First-principles data

formula & space group & system & theory & remark & result \\
\hline
eulytine-type Bi₄Ge₃O₁₂ & - & substitutional Mg on the Ge site (Mg_{Ge}), 1-in-6 replacement & HLE17 & - & total spin moment per cell 1.998 Bohr magnetons; largest local spin magnetic moment μ_spin 0.157 Bohr magnetons \\
In5Ga3P6Sb2 & Fmm2 & neutral In vacancy (next to 4 P), 32-atom cell & GAM & doubtful & total spin moment per cell 0.448 Bohr magnetons; largest local spin magnetic moment μ_spin 0.032 Bohr magnetons \\
VCu₅Al₂ & Pmmm, No. 47 & neutral antisite Cu on the vanadium sublattice (Cu_{V}), supercell of 32 atoms & LDA & doubtful & total spin moment per cell 1.679 Bohr magnetons \\
FeGa₃ & P4₂/mnm, No. 136 & substitutional Cu on the Ga site (Cu_{Ga}) (3-fold site), 1-in-24 replacement & N12 & doubtful: the moment doesn't fit the electron count, so bands are partly filled on this k-mesh & total spin moment per cell 1.813 Bohr magnetons; largest local spin magnetic moment μ_spin 0.880 Bohr magnetons \\
CaSiF₆ & Fm3̄m, No. 225 & neutral Si-site vacancy (V_{Si}), supercell of 32 atoms & HSE06 & - & total spin moment per cell 4 Bohr magnetons; largest local spin magnetic moment μ_spin 0.602 Bohr magnetons \\
stannite Cu₂CdSnS₄ & I4̄2m, No. 121 & substitutional Te on the Cu site (Te_{Cu}), 1-in-8 replacement & r²SCAN+rVV10 & doubtful: the moment doesn't fit the electron count, so bands are partly filled on this k-mesh & total spin moment per cell 0.640 Bohr magnetons; largest local spin magnetic moment μ_spin 0.144 Bohr magnetons \\
Hg₅SSeTe₃ & Cm, No. 8 & substitutional Cl on the Te site (Cl_{Te}) (site 3 of 3), 1-in-9 replacement & rMS-RPBEl & doubtful: the moment doesn't fit the electron count, so bands are partly filled on this k-mesh & total spin moment per cell 0.554 Bohr magnetons; largest local spin magnetic moment μ_spin 0.045 Bohr magnetons \\
SrZnCl₄ & C2/c, No. 15 & substitutional In on the Zn site (In_{Zn}), 1-in-4 replacement & PBEsol & - & total spin moment per cell 1 Bohr magnetons; largest local spin magnetic moment μ_spin 0.365 Bohr magnetons \\
In5GaP4Sb2 & P3m1 & neutral In vacancy (site 3 of 5), 36-atom cell & HSE06 & doubtful & total spin moment per cell 0.487 Bohr magnetons; largest local spin magnetic moment μ_spin 0.034 Bohr magnetons \\
KTcCl₃ & Cc, No. 9 & neutral native Cl interstitial (Clᵢ), supercell of 40 atoms & r2SCAN & - & total spin moment per cell 1 Bohr magnetons; largest local spin magnetic moment μ_spin 0.609 Bohr magnetons \\
Na₂ZnSn₂S₆ & Fdd2, No. 43 & substitutional Hg on the Na site (Hg_{Na}), 1-in-8 replacement & r²SCAN+rVV10 & - & total spin moment per cell 1 Bohr magnetons; largest local spin magnetic moment μ_spin 0.308 Bohr magnetons \\
Al₂TeSe₄ & I4/m, No. 87 & substitutional P on the Se site (P_{Se}), 1-in-16 replacement & r2SCAN & - & total spin moment per cell 0.994 Bohr magnetons; largest local spin magnetic moment μ_spin 0.245 Bohr magnetons \\
ordered PbSe₀.₅Te₀.₅ & P4/nmm, No. 129 & neutral Te-site vacancy (V_{Te}), supercell of 32 atoms & AM05 & - & total spin moment per cell 0.002 Bohr magnetons; largest local spin magnetic moment μ_spin 0.000 Bohr magnetons \\
In₂AlPAs₂ & P3m1, No. 156 & neutral P-site vacancy (V_{P}) (next to 3 Al and 1 In), supercell of 48 atoms & HSE06 & doubtful & total spin moment per cell 0.500 Bohr magnetons; largest local spin magnetic moment μ_spin 0.034 Bohr magnetons \\
chalcopyrite AgAlTe₂ & - & substitutional Mo on the Al site (Mo_{Al}), 1-in-8 replacement & LDA & - & total spin moment per cell 1 Bohr magnetons; largest local spin magnetic moment μ_spin 0.914 Bohr magnetons \\
high-temperature tetragonal NbPO₅ & - & substitutional Sn on the Nb site (Sn_{Nb}), 1-in-4 replacement & LDA & - & total spin moment per cell 0.976 Bohr magnetons; largest local spin magnetic moment μ_spin 0.370 Bohr magnetons \\
HgMnO3 & R-3 & neutral H interstitial, 30-atom cell & r²SCAN+rVV10 & - & total spin moment per cell 1 Bohr magnetons; largest local spin magnetic moment μ_spin 3.318 Bohr magnetons \\
beta-MoSi₂ & - & substitutional Mn on the Mo site (Mn_{Mo}), 1-in-9 replacement & r2SCAN & - & total spin moment per cell 1.001 Bohr magnetons; largest local spin magnetic moment μ_spin 1.688 Bohr magnetons \\
YNi₄In & F4̄3m, No. 216 & substitutional Fe on the Ni site (Fe_{Ni}), 1-in-16 replacement & r2SCAN & doubtful & total spin moment per cell 4.245 Bohr magnetons \\
CeRuSiH & P4/nmm, No. 129 & neutral H-site vacancy (V_{H}), supercell of 32 atoms & N12 & - & total spin moment per cell 6.666 Bohr magnetons; largest local spin magnetic moment μ_spin 0.750 Bohr magnetons \\
Sr₂TiPtO₆ & I4/m, No. 87 & substitutional Ga on the Pt site (Ga_{Pt}), 1-in-4 replacement & r2SCAN & doubtful: the moment doesn't fit the electron count, so bands are partly filled on this k-mesh & total spin moment per cell 0.556 Bohr magnetons; largest local spin magnetic moment μ_spin 0.114 Bohr magnetons \\
double perovskite Pb₂CoTeO₆ & C2/m, No. 12 & neutral Pb-site vacancy (V_{Pb}), supercell of 30 atoms & r2SCAN & - & total spin moment per cell 11 Bohr magnetons; largest local spin magnetic moment μ_spin 2.864 Bohr magnetons \\
ecandrewsite (ZnTiO₃) & - & substitutional vanadium on the Zn site, doped with 7.14% vanadium & PBEsol & - & total spin moment per cell 3 Bohr magnetons; largest local spin magnetic moment μ_spin 1.822 Bohr magnetons \\
CaLa₂HfO₆ & R3, No. 146 & substitutional vanadium on the Hf site, 1-in-4 replacement & r²SCAN+D3(BJ)-ATM & - & total spin moment per cell 1 Bohr magnetons; largest local spin magnetic moment μ_spin 0.828 Bohr magnetons \\
stannite Cu₂CdSnSe₄ & I4̄2m, No. 121 & substitutional Cr on the Cu site (Cr_{Cu}), 1-in-10 replacement & r2SCAN & doubtful: the moment doesn't fit the electron count, so bands are partly filled on this k-mesh & total spin moment per cell 4.75 Bohr magnetons; largest local spin magnetic moment μ_spin 3.904 Bohr magnetons \\
melilite-type Sr₂MnGe₂O₇ & - & substitutional N on the O site (N_{O}) (site 2 of 3), 1-in-28 replacement & PBE0 & - & total spin moment per cell 19 Bohr magnetons; largest local spin magnetic moment μ_spin 4.241 Bohr magnetons \\
cubic spinel ZnGa₂O₄ & - & substitutional Se on the Ga site (Se_{Ga}), 1-in-8 replacement & r2SCAN & - & total spin moment per cell 1 Bohr magnetons; largest local spin magnetic moment μ_spin 0.353 Bohr magnetons \\
SiN2 & Pa-3 & Ru substituting for Si, 12.5% Ru & PBEsol & doubtful: the moment doesn't fit the electron count, so bands are partly filled on this k-mesh & total spin moment per cell 1.532 Bohr magnetons; largest local spin magnetic moment μ_spin 0.856 Bohr magnetons \\
ordered Ge₀.₅Si₂.₅N₄ & I4̄, No. 82 & neutral N-site vacancy (V_{N}) (next to 3 Si), supercell of 28 atoms & PBEsol+D3 & - & total spin moment per cell 1 Bohr magnetons; largest local spin magnetic moment μ_spin 0.194 Bohr magnetons \\
Rb2HgC4N4 & I41/amd & neutral O interstitial, 44-atom cell & r²SCAN+rVV10 & - & total spin moment per cell 2 Bohr magnetons; largest local spin magnetic moment μ_spin 1.720 Bohr magnetons \\
NiBi₂PtO₆ & R3, No. 146 & neutral O-site vacancy (V_{O}) (2-fold site), supercell of 30 atoms & PBEsol & - & total spin moment per cell 6 Bohr magnetons; largest local spin magnetic moment μ_spin 1.428 Bohr magnetons \\
TiWNiCu & P4mm & Pt substituting for Cu, 1 in 8 & PBEsol & doubtful & total spin moment per cell 0.000 Bohr magnetons \\